DFT results

| crystal | space group | case | functional | remark | formation enthalpy [eV] |
|---|---|---|---|---|---|
| Sr3CoIrO6 | R-3c, No. 167 | neutral V_Co, 44-atom supercell, referenced to the pure elements | r2SCAN | doubtful: the run may have ended in a false, metastable or unconverged electronic or spin state | 1.1 |
| V5P3 | P6_3/mcm, No. 193 | neutral v_V (8-fold site), 32-atom supercell, P-rich conditions | r2SCAN | - | -0.2 |
| Cd5SeTe4 | I-4m2, No. 119 | neutral Cd_i, 30-atom supercell, referenced to the pure elements | r2SCAN | - | 2.0 |
| PtNi5Al6 | Pmmm | neutral Ni vacancy (site 1 of 3), 24-atom cell, from the pure elements | SOGGA11 | doubtful: it includes the strain energy of another functional's geometry | 0.5 |
| Li2BiSbTe4 | P2/m, No. 10 | neutral Sb_Te (next to 2 Bi, 3 Li and 1 Sb), 32-atom supercell, referenced to the pure elements | PET-MAD-S 1.6 (machine-learned potential) | - | 1.0 |
| IrIn2 | Fm-3m, No. 225 | neutral Ir_In, 24-atom supercell, Ir-rich conditions | r²SCAN-L | doubtful: it includes the strain energy of another functional's geometry | 1.1 |
| Ti3MoC4 | R-3m, No. 166 | neutral V_C (next to 6 Ti), 32-atom supercell, referenced to the pure elements | r²SCAN+SOC | - | 1.2 |
| Zr2PtNi3Si4 | P-4m2, No. 115 | neutral V_Ni (4-fold site), 40-atom supercell, referenced to the pure elements | HSE06 | doubtful: it includes the strain energy of another functional's geometry | 1.4 |
| Ge7S3SeTe3 | P1, No. 1 | neutral S_i, 70-atom supercell, referenced to the pure elements | optB88-vdW | doubtful: it includes the strain energy of another functional's geometry | 1.1 |
| Sc3Cu2Zn | P-3m1, No. 164 | neutral V_Sc (next to 4 Cu and 4 Zn), 36-atom supercell, referenced to the pure elements | PBEsol | - | 2.2 |
| YZr5N6 | C2/m, No. 12 | neutral V_Zr (site 3 of 3), 36-atom supercell, referenced to the pure elements | r²SCAN+rVV10 | doubtful: it includes the strain energy of another functional's geometry | 3.2 |
| Ga2AlP2As | P1, No. 1 | neutral V_Ga (site 3 of 4), 24-atom supercell, referenced to the pure elements | r²SCAN-L | doubtful | 4.0 |